{"formula": "hexagonal TiGe", "sg": "P63mc, hexagonal", "case": "with the lattice vectors of SnGe", "xc": "MACE-MPA-0 (machine-learned potential)", "elastic stiffness c11 [GPa]": 34.84, "elastic stiffness c12 [GPa]": 24.05, "elastic stiffness c13 [GPa]": 38.54, "elastic stiffness c33 [GPa]": -24.48, "elastic stiffness c44 [GPa]": 7.94}
{"formula": "trigonal WV7N8", "sg": "P-3m1, trigonal", "xc": "DFT-PBEsol", "volume per atom [Å³/atom]": 8.6}